Formula & Space group & System & Method & Remark & Result \\
\hline
reaction Zr(CH3)* → Zr(CH2)* + H* on Si-terminated ZrSi2(021) (axes c < a < b) & - & - & RPBE//rev-vdW-DF2 & the barrier may be too low, as DFT didn't follow the whole path & activation barrier relative to the adsorbed reactant 1.35 eV \\
aqueous half-reaction [Sn(C6H4O2)(OH)2(H2O)2] + 2 H⁺ + 2 e⁻ ⇌ [Sn(C6H4O2)(H2O)2] + 2 H2O & - & ligand, in any protonation state: catecholate & PBE0-D3(BJ)/SMD//B3LYP-D4 with 12 explicit outer waters & the method's mean absolute error on like measurements is 0.19 V & standard half-cell reduction potential versus SHE 0.18 V \\
the gas-phase dissociation CHCl → CH + Cl & - & - & B2GP-PLYP-D3(BJ)//ωB97X-D3(BJ) & not checked against measurements; a ground state's spin is unsure & ΔE_diss(0 K) 3.92 eV \\
ZnO (P63mc) with Hf on 2.78% of the Zn sites (1.2×10²¹ cm⁻³) & - & periodic array of neutral dopants, at the undoped r2SCAN lattice, no spin-orbit coupling & HSE06 on r²SCAN geometries & this method missed its lab check & calculated electron-induced band gap change in the pristine host (jellium model, equal carrier density) -0.243 eV; optical band gap widening (undoped host, same electron concentration, jellium background) 1.733 eV; optical effective mass of the undoped host with the same number of electrons added in a jellium background 0.514 m0; unscreened Drude plasma energy with the dopants replaced by jellium at the same free-electron density 2.51 eV \\
bare Ir(111) slab & - & N atom (bonded to 2 C and Sn; one of 2 alike) of intact adsorbed Sn(NMe2)4, 0.98 nm⁻² coverage & RPBE ΔSCF on r²SCAN+rVV10 geometries & its lab check passed, but had no case like this; partly dissociated, with a bond stretched by over 18%; at best metastable, as a reacted form is lower & binding energy of the N 1s photoemission line (zero at the Fermi level, calibrated using one measured line) 397.06 eV \\
asymmetric 40.5° grain boundary (5 -14 3)/(-5 -13 6) (Σ23) in bcc Ta & - & - & PBEsol & not checked against measurements & grain boundary energy (γ_gb) 1.41 J m-2 \\
monoclinic HfO₂ & P2₁/c & Nb at the Hf position, μ_tot(q = 0) = 1 μB, μ_tot(q = -1) = 2 μB & HISS & this method missed its lab check & (-1/0) thermodynamic transition level above the valence band edge 5.04 eV; (-1/0) thermodynamic transition level below the conduction band edge 1.54 eV \\
NH₂/NH-terminated β-Si₃N₄(0001) (6.0 NH₂/nm², 6.0 NH/nm²) & - & etch step (*N)2SiF2 + MeOH(g) → (*N)SiF2(OCH3) + *NH (MeOH breaking the Si-N back bond; once the site has reacted with 1 HF; the site also has a dative bond to *NH2), supercell cross-section 1.50 nm² & RPBE//r²SCAN+rVV10 & r2SCAN+rVV10 missed its lab check on barriers; other bonds change too & reverse barrier 2.96 eV \\